Simulation summary

Q: What does DFT (r2SCAN) give for a Zn atom (neighbours O at 1.89, 1.94, 1.97 and 2.05 Å; nearest metal Zn at 2.73 Å; 2.72 Å from the defect) at interstitial H (charge +1; as a hydroxyl; nearest metals Ga at 2.4 Å, In at 2.5 Å, Zn at 2.6 Å, Zn at 2.7 Å and In at 3.2 Å) in amorphous In-Ga-Zn oxide (In:Ga:Zn = 2:1:3) (remark: such values missed their lab check; a learned potential made the glass; includes a lasting rearrangement of the glass; the sign means little, as η is near 1)?
A: The zinc-67 quadrupolar coupling C_Q is -27.7 MHz and the asymmetry parameter η of the electric field gradient tensor is 0.98.

Q: What does DFT (r2SCAN) give for a Zn atom (bonded to 4 O; 3.44 Å from the defect) at interstitial H (charge -1; as H on metal; nearest metals In at 1.9 Å, In at 2.0 Å, In at 2.9 Å, Zn at 3.1 Å and Zn at 3.4 Å) in indium zinc oxide (amorphous, 5 In per 1 Zn) (remark: such values missed their lab check; a learned potential made the glass; usually not the lowest form at this charge)?
A: The zinc-67 quadrupolar coupling C_Q is -21.1 MHz and the asymmetry parameter η of the electric field gradient tensor is 0.27.

Q: What does DFT (r2SCAN) give for a Zn atom (bonded to 5 O at 2.00 to 2.20 Å) in amorphous In-Ga-Zn oxide (In:Ga:Zn = 4:1:1) (defect-free, quenched sample 6) (remark: such values missed their lab check; a learned potential made the glass)?
A: The zinc-67 quadrupolar coupling C_Q is -12.0 MHz and the asymmetry parameter η of the electric field gradient tensor is 0.65.

Task: estimate the HSE06 on r²SCAN geometries result for a Zn atom (bonded to 4 O; 3.25 Å from the defect) at an O vacancy holding one H (charge +1; as H on metal; the missing O was bonded to 4 Zn; nearest metals Zn at 1.7 Å, Zn at 2.0 Å, Zn at 2.2 Å, Zn at 2.7 Å and Zn at 3.2 Å) in gallium zinc oxide (amorphous, 1 Ga per 2 Zn) (remark: such values missed their lab check; a learned potential made the glass).
Answer: zinc-67 quadrupolar coupling C_Q 25.6 MHz

Q: What does HSE06 on r²SCAN geometries give for a Zn atom (bonded to 4 O at 1.93 to 2.15 Å) in gallium zinc oxide (amorphous, 1 Ga per 5 Zn) (defect-free, quenched sample 5) (remark: such values missed their lab check; a learned potential made the glass)?
A: The zinc-67 quadrupolar coupling C_Q is 25.2 MHz.

Q: What does DFT (r2SCAN) give for a Zn atom (bonded to 4 O at 1.90 to 2.05 Å) in amorphous In-Ga-Zn oxide (In:Ga:Zn = 1:1:2) (defect-free, quenched sample 8) (remark: such values missed their lab check; a learned potential made the glass)?
A: The zinc-67 quadrupolar coupling C_Q is 22.1 MHz and the asymmetry parameter η of the electric field gradient tensor is 0.76.

Q: What does DFT (r2SCAN) give for a Zn atom (bonded to 4 O at 1.93 to 2.03 Å) (the lower in coupling of 2 such) in amorphous indium gallium zinc oxide with an atomic ratio of In:Ga:Zn = 2:1:2 (defect-free, quenched sample 6) (remark: such values missed their lab check; a learned potential made the glass)?
A: The zinc-67 quadrupolar coupling C_Q is -15.8 MHz and the asymmetry parameter η of the electric field gradient tensor is 0.38.

Q: What does HSE06 on r²SCAN geometries give for a Zn atom (bonded to 5 O; to 6 O without the defect; 2.64 Å from the defect) at an O vacancy holding one H (charge +1; as H on metal; the missing O was bonded to 2 Ga and 1 Zn; nearest metals Ga at 1.6 Å, Zn at 2.6 Å, Ga at 2.7 Å, Ga at 2.9 Å and Ga at 3.1 Å) in amorphous indium gallium zinc oxide with an atomic ratio of In:Ga:Zn = 1:2:1 (remark: such values missed their lab check; a learned potential made the glass)?
A: The zinc-67 quadrupolar coupling C_Q is -17.7 MHz.

Task: estimate the LAK on r²SCAN geometries result for a Zn atom (bonded to 4 O; 2.73 Å from the defect) at an O vacancy holding two H (charge +2; as one H on metal and a hydroxyl; the missing O was bonded to 1 In and 3 Zn; nearest metals Zn at 1.7 Å, In at 1.9 Å, Zn at 2.2 Å, Zn at 2.7 Å and In at 3.3 Å) in indium zinc oxide (amorphous, 1 In per 2 Zn) (remark: such values missed their lab check; a learned potential made the glass; the sign means little, as η is near 1).
Answer: zinc-67 quadrupolar coupling C_Q 11.5 MHz

Q: What does DFT (r2SCAN) give for a Zn atom (bonded to 4 O at 1.96 to 2.06 Å) (the higher in coupling of 2 such) in amorphous In-Zn oxide (In:Zn = 1:5) (defect-free, quenched sample 4) (remark: such values missed their lab check; a learned potential made the glass)?
A: The zinc-67 quadrupolar coupling C_Q is 46.8 MHz and the asymmetry parameter η of the electric field gradient tensor is 0.04.

Task: estimate the DFT (r2SCAN) result for a Zn atom (bonded to 4 O at 1.92 to 1.96 Å) in amorphous Ga-Zn oxide (Ga:Zn = 2:1) (defect-free, quenched sample 7) (remark: such values missed their lab check; a learned potential made the glass).
Answer: zinc-67 quadrupolar coupling C_Q 24.8 MHz and asymmetry parameter η of the electric field gradient tensor 0.28

Q: What does LAK on r²SCAN geometries give for a Zn atom (bonded to 4 O; 3.78 Å from the defect) (the higher in coupling of 2 such) at an O vacancy (charge +2; the missing O was bonded to 3 In; nearest metals In at 2.0 Å, In at 2.3 Å, Zn at 3.3 Å, In at 3.3 Å and In at 3.6 Å) in amorphous In-Zn oxide (In:Zn = 2:1) (remark: such values missed their lab check; a learned potential made the glass; the structure isn't a minimum in HSE06; includes a lasting rearrangement of the glass)?
A: The zinc-67 quadrupolar coupling C_Q is 16.0 MHz.